DFT results

ScVFe intermetallic (space group #74) by r2SCAN meta-GGA → net magnetization 0.020 T, degree of spin polarisation at the Fermi energy -14 %